[r2SCAN] ZnSeO3 (Pbca), (010) surface, ending in O over ZnO, from the bulk band edges: ionization energy = 7.14 eV
[HSE06] (102) tetragonal CuScOSe surface (P4/nmm, #129), CuO termination above Se, from the bulk band edges: ionization energy = 5.27 eV